Simulation summary

r2SCAN+rVV10 gives PdGeBi in C2/m, monoclinic a N(E$_{F}$) including spin-orbit coupling of 0.39 per eV per atom. r²SCAN gives Nd$_{2}$AuP$_{2}$O in C2/m, monoclinic a N(E$_{F}$) including spin-orbit coupling of 0.06 per eV per atom. r²SCAN gives Ba$_{2}$EuReO$_{6}$ in Fm$\bar{3}$m, cubic a N(E$_{F}$) including spin-orbit coupling of 0.54 per eV per atom. r²SCAN gives Yb$_{2}$O$_{2}$Se (ytterbium oxide selenide) in P$\bar{3}$m1, trigonal a N(E$_{F}$) including spin-orbit coupling of 1.01 per eV per atom. r2SCAN+rVV10 gives CuHg$_{2}$GaTe$_{4}$ in I$\bar{4}$, tetragonal a N(E$_{F}$) including spin-orbit coupling of 0.007 per eV per atom. r²SCAN gives β-PbO2 in P42/mnm a N(E$_{F}$) including spin-orbit coupling of 0.05 per eV per atom. r2SCAN+rVV10 gives BaSrPtGa in R3m, rhombohedral a N(E$_{F}$) including spin-orbit coupling of 1.00 per eV per atom. r²SCAN gives Sc$_{5}$TaN$_{6}$ in C2/m, monoclinic a N(E$_{F}$) including spin-orbit coupling of 0.19 per eV per atom and a spin-orbit-corrected cohesive energy E$_{coh}$ of 6.77 eV atom⁻¹. r2SCAN+rVV10 predicts that TaSe$_{2}$ (tantalum(IV) selenide) in R$\bar{3}$m, rhombohedral has a N(E$_{F}$) including spin-orbit coupling of 0.56 per eV per atom. r²SCAN predicts that YTaN$_{2}$ in Pnma, orthorhombic has a N(E$_{F}$) including spin-orbit coupling of 0.10 per eV per atom and a spin-orbit-corrected cohesive energy E$_{coh}$ of 6.92 eV atom⁻¹. r²SCAN predicts that Y4HfN5 in I4 has a N(E$_{F}$) including spin-orbit coupling of 0.14 per eV per atom and a spin-orbit-corrected cohesive energy E$_{coh}$ of 6.60 eV atom⁻¹. r²SCAN predicts that LaPrMgPb in F$\bar{4}$3m, cubic has a N(E$_{F}$) including spin-orbit coupling of 0.65 per eV per atom. r²SCAN gives MnP-type ZrTe in Pnma a N(E$_{F}$) including spin-orbit coupling of 0.38 per eV per atom. r2SCAN+rVV10 predicts that HfVS4 in C2/m has a N(E$_{F}$) including spin-orbit coupling of 0.26 per eV per atom and a spin-orbit-corrected cohesive energy E$_{coh}$ of 5.26 eV atom⁻¹. r²SCAN gives NiPtIrO$_{6}$ in P$\bar{3}$1c, trigonal a N(E$_{F}$) including spin-orbit coupling of 0.33 per eV per atom and a spin-orbit-corrected cohesive energy E$_{coh}$ of 4.44 eV atom⁻¹. r²SCAN predicts that Eu$_{2}$Cu(SO$_{4}$)$_{2}$(TeO$_{3}$)$_{2}$ in P$\bar{1}$, triclinic has a N(E$_{F}$) including spin-orbit coupling of 0.34 per eV per atom.